Simulation summary

Formula	Symmetry	Theory	Result
Co3Pt2Ni4	C2/m, No. 12	EAM (force field)	volume 11.5 Å³/atom
Ta2Ge	I4/mcm, No. 140	r2SCAN	density of states within about 0.4 eV of the Fermi level 0.558 states/eV per atom